Formula & Symmetry & Case & Method & Formation energy per atom [eV/atom] \\
\hline
Ir$_3$W$_2$B$_5$ & Imm2 & - & r²SCAN & -0.38 \\
MoCaN$_2$ & Pnma & non-spin-polarized & r²SCAN & -0.95 \\
Be$_2$ZnBaO$_4$ & P$\bar{6}$2c & - & GGA-PBEsol & -2.43 \\
Zr$_3$Sc$_2$C$_4$ & C2/m & - & r²SCAN & -0.84 \\
ZrIr$_2$Si & Pnma & - & r²SCAN & -1.00 \\
LiLaAl & Pnma & - & r²SCAN & -0.21 \\
KNi3Ge2 & P63/mmc & - & r²SCAN & -0.22 \\
Ge2Te3 & P-1 & - & r²SCAN & -0.04 \\
OsAsSe & P2$_1$/c & - & r²SCAN & -0.34 \\
Sr3Se2O9 & P63/mmc & - & r²SCAN & -1.89 \\
Mn$_{16}$O$_{31}$S & Fmm2 & - & r2SCAN+U & -1.74 \\
TaZr$_2$B$_6$ & P6/mmm & - & r²SCAN & -0.94 \\
Y4In3Al(AsO4)8 & I-42m & - & B3LYP & -2.03 \\
thortveitite-type scandium pyrogermanate & - & - & r²SCAN & -2.75 \\
Fe$_2$CaI$_8$ & C2/m & - & r²SCAN & -0.75 \\
LiMoO$_6$P & Pna2$_1$ & - & r²SCAN & -2.27 \\
Ir$_2$HfLu & P4/mmm & - & r²SCAN & -1.02 \\
ZnRb$_2$GeSe$_4$ & I$\bar{4}$2m & - & r²SCAN & -0.96 \\
SnAg$_2$Cl$_6$ & R$\bar{3}$ & - & r2SCAN+rVV10 & -0.99 \\
Ga$_3$Y$_4$Si & Pmm2 & - & r²SCAN & -0.81 \\
K$_2$Cs$_2$OBr$_2$ & I4/mmm & - & r2SCAN+rVV10 & -1.71 \\
Rh$_7$Ag$_8$SbS$_{16}$ & Cm & - & r2SCANh & -0.47 \\
Al15Ge16VO48 & P312 & - & r²SCAN & -2.44 \\
Ni$_4$Si & Cmmm & - & r²SCAN & -0.32 \\